{"compound": "Cs₂PbBr₂ClI", "space_group": "I4mm", "method": "hybrid DFT (HSE06)", "remark": "doubtful: it includes the strain energy of another functional's geometry", "energy of mixing ΔE_mix (reference states: Cs₂PbBr₃I and Cs₂PbCl₃I, both in space group I4mm) [meV/atom]": 11.20}
{"compound": "Cs₂PbBrCl₂I", "space_group": "Imm2", "method": "DFT (r2SCAN)", "remark": "doubtful: the cell and its end members may not have kept one structure", "energy of mixing ΔE_mix (reference states: Cs₂PbBr₃I and Cs₂PbCl₃I, both in space group I4mm) [meV/atom]": 9.268}